According to r²SCAN+D3(BJ), monoclinic C10H10Cl4N2Pt (C2/m) (under 6 GPa pressure) has a harmonic mean of the directional hole effective masses of 3.085 m0.
According to vdW-DF-cx, monoclinic ordered Ta1.5Nb0.5O5 (Cm) (+1.6% equibiaxial strain in (001)) (remark: doubtful) has a harmonic mean of the directional hole effective masses of 2.209 m0.
According to mTASK, triclinic C22H12Se2 (P1) has a harmonic mean of the directional hole effective masses of 1.789 m0.
According to mBJ, orthorhombic Bi2TeO6 (Aea2) has a harmonic mean of the directional hole effective masses of 3.349 m0.
According to PBEsol+D3, orthorhombic ordered SrSe0.25Te0.75 (Cmmm) (ε_[100] = +1.2%, uniaxial) has a harmonic mean of the directional hole effective masses of 0.374 m0.
At the DFT (LDA) level, C4H8N2O2Se (P-1) (+3% uniaxial strain along [010], other dimensions held) shows a harmonic mean of the directional hole effective masses of 4.270 m0.
At the rev-vdW-DF2 level, monoclinic BiCdO2F (P21/m) (remark: doubtful) shows a harmonic mean of the directional hole effective masses of 1.367 m0.
According to r²SCAN+rVV10, monoclinic ordered In0.5Ga0.5P0.75As0.25 (Pm) (-0.75% equibiaxial strain in (001)) has a harmonic mean of the directional hole effective masses of 0.177 m0, a strain-induced change in total energy of 1.328 meV atom⁻¹ and an average in-plane normal stress (+ tensile, − compressive) of -1.210 GPa.
At the DFT-PBEsol level, monoclinic AuK5Cl4 (C2/m) shows a harmonic mean of the directional hole effective masses of 2.011 m0.
At the rVV10 level, triclinic C15H15N3O2 (P-1) (under 4 GPa pressure) shows a harmonic mean of the directional hole effective masses of 2.240 m0.
According to TM, rhombohedral BiLaCa2O6 (R-3) (remark: doubtful) has a harmonic mean of the directional hole effective masses of 3.173 m0.
According to DFT (r2SCAN), rhombohedral BiCd2AcO6 (R3) (-3.6% equibiaxial strain in (0001)) (remark: doubtful) has a harmonic mean of the directional hole effective masses of 3.275 m0.
According to rev-vdW-DF2, trigonal ZrP2O6H2 (P-3m1) has a harmonic mean of the directional hole effective masses of 1.891 m0.
At the mTASK level, monoclinic C6H4ClNO (P21) (+2% equibiaxial strain in (100)) (remark: doubtful) shows a harmonic mean of the directional hole effective masses of 4.568 m0.
According to DFT (r2SCAN), cubic BiTiBaNaO6 (F-43m) ((001) biaxial strain, ε_∥ = +1%, ε_⊥ = 0) (remark: doubtful) has a harmonic mean of the directional hole effective masses of 1.357 m0.
At the WC level, LiIrS2 (P-3m1) shows a harmonic mean of the directional hole effective masses of 0.753 m0.